DFT results

Crystal; Case; Method; Remark; IR band strength gained per cell, quoted for a single line with the same peak height [km/mol]
otherwise H-terminated Si(001)-2×1; gain peak (mostly the Si-H stretch of SiH bonded to Ge and two Si) in the infrared difference spectrum (after less before, reacting groups only, field normal to the surface, 20 cm-1 line width) of the step GeH4(g) → GeH3* + H* (at the two atoms of one dimer (bare Si and bare Ge)), A_cell = 2.4 nm²; r²SCAN+rVV10; "not checked against measurements; this method's intensities are noisy on Si and Ge, and weak ones by twofold or more; the product may have lower forms"; 24
(0001) face of beta-Si₃N₄ carrying 6.0 NH₂ sites and 6.0 NH sites per nm²; gain peak (mostly the antisymmetric deformation of CH3 bonded to N) in the infrared difference spectrum (after less before, reacting groups only, field normal to the surface, 20 cm-1 line width) of the step N-H* + Hf(NMe2)4 → N-Hf(NMe2)3* + HNMe2, A_cell = 1.5 nm²; r²SCAN+rVV10; "not checked against measurements; the product may have lower forms"; 13
α-cristobalite SiO2(101) with 4.9 single silanols per nm²; gain peak (mostly the antisymmetric Si-O stretch of O bonded to two Si) in the infrared difference spectrum (after less before, reacting groups only, field normal to the surface, 20 cm-1 line width) of the step O-H* + SiMe2(NMe2)2 → O-SiMe2(NMe2)* + HNMe2, 1.6 nm² cell; r²SCAN+rVV10; "not checked against measurements; the product may have lower forms"; 300
Ge(100)-(2×1), with one OH and one H on each dimer, and every OH on the same side of the row; gain peak (mostly the bend of OH bonded to Ge) in the infrared difference spectrum (after less before, reacting groups only, field normal to the surface, 20 cm-1 line width) of the step O-H* + Hf(NEtMe)4 → O-Hf(NEtMe)3* + HNEtMe, 1.3 nm² cell; r²SCAN+rVV10; "not checked against measurements; this method's intensities are noisy on Si and Ge, and weak ones by twofold or more; the product may have lower forms"; 18